First-principles data

Task: estimate the r2SCAN+rVV10 result for the band of the Si-O stretch of OH bonded to Si (mixed with the bend of OH bonded to Si; motion of the slab's own bonds; the lower in wavenumber of 2 such; 2 modes per cell) at the reacting site after the step O-Ru(C5H5)* + H2O + H2O → O-Ru(OH)* + CpH + H2O (earlier: RuCp2 binds at O-H and loses Cp as CpH) on α-cristobalite SiO2(101) surface with 4.9 single silanol groups per nm² (computational cell 1.6 nm² in area) (remark: not checked against measurements; the product may have lower forms).
Answer: out-of-plane IR intensity per cell 110 km/mol